orthorhombic RbKPt$_{2}$O$_{4}$ in Amm2 | MACE-MPA-0 (machine-learned potential) (remark: without LO-TO splitting) | highest zone-center phonon 501 cm-1
trigonal Ru$_{2}$IrO$_{6}$ in P$\bar{3}$m1 | DFT (PBEsol) (remark: without LO-TO splitting) | highest zone-center phonon 599 cm-1
trigonal SrPtTeO$_{6}$ in P312 | MACE-MPA-0 (machine-learned potential) (remark: without LO-TO splitting) | highest zone-center phonon 610 cm-1
orthorhombic La$_{2}$Cu$_{2}$Ga in Immm | DFT (PBEsol) (remark: without LO-TO splitting) | highest zone-center phonon 188 cm-1